At the SevenNet-l3i5 (machine-learned potential) level, Ba3GeO (Pm-3m) shows an incompressibility of 38 GPa.
According to PBEsol, Fe3Ni3C2 (P312) (2 + 2 superlattice) has a formation energy from the elements of 0.03 eV/atom.
According to PBEsol, TaWCo8Cu2 (P-4m2, no. 115) (1/1 SL) has a density of electronic states g(E) within roughly 0.4 eV on either side of the Fermi level of 1.418 states/eV per atom.
According to HSE06, Ba4Pt2AuZn (P-6m2, no. 187) (remark: doubtful: it includes the strain energy of another functional's geometry) has a formation energy from the elements of -0.64 eV/atom.
According to WC, ScTiGa (P4/nmm) has a density of electronic states g(E) within roughly 0.4 eV on either side of the Fermi level of 1.170 states/eV per atom, a spin polarization P close to the Fermi level of -1.71 % and a maximum site-projected spin moment of 0.206 μ_B.
According to AM05, Sc3InS6 (R3, no. 146) has a calculated energy gap of 1.37 eV.
At the r2SCAN level, MgCdTeSe (Cm, no. 8) (4/4 SL) shows a density of electronic states g(E) within roughly 0.4 eV on either side of the Fermi level of 0.080 states/eV per atom.
At the HSE06 level, Ca2Mg4Se3S3 (P2/m, no. 10) (1/1 SL) shows a volume per atom of 20.7 A^3/atom.
At the r2SCAN level, Pd6CuAuIn2 (C2, no. 5) (1/1 SL) shows an average distance between Cu and its 12 nearest neighbours of 2.801 Å and an average distance between Au and its 12 nearest neighbours of 2.839 Å.
According to r2SCAN, SrMg2SnGe (P4/mmm, no. 123) (2/2 SL) has a formation energy from the elements of -0.51 eV/atom.
According to rev-vdW-DF2, TiTaBi (P4/nmm, no. 129) (remark: doubtful: the average over energy may be far from the value at the Fermi level itself, and can even change the other way) has a density of electronic states g(E) within roughly 0.4 eV on either side of the Fermi level of 0.734 states/eV per atom.
At the PET-OMat-S (machine-learned potential) level, Y4PdPtAl2 (Pmm2, no. 25) (1/1 SL) shows an incompressibility of 70 GPa.